orthorhombic Pb2FeTaO6 (space group Pmm2, #25), +2% biaxial strain in the (010) plane by DFT-PBE (remark: not the ground state) → V/N 13.7 Å³ per atom
SnHf3Se8 (space group P-4) by WC → me* 0.57 m_0
Hg2SeTe (space group P3m1), +3% uniaxial strain along [11-20] by DFT-PBEsol → frequency of the lowest Γ-point optical mode (negative values denote imaginary frequencies) 17.66 cm^-1
In5GaSe6, sheet, +2.4% biaxial strain in its plane by DFT (LDA) (remark: doubtful) → IP 5.98 eV
orthorhombic Ba5Co17Si8 (space group Amm2, #38) by DFT-PBE → magnetic moment 0.37 μB per atom
SrPbPBr, two-dimensional (2D) nanosheet, on the lattice of SrPbPI by DFT-PBEsol (remark: doubtful) → EA 4.84 eV
monoclinic CdMnV2O6 (space group Pc, #7) by PBE+U → magnetic moment 0.00 μB per atom
monoclinic SiSeI2 (space group C2/m, #12) by rev-vdW-DF2 → density of states within about 0.2 eV of the Fermi energy 0.428 states/eV per atom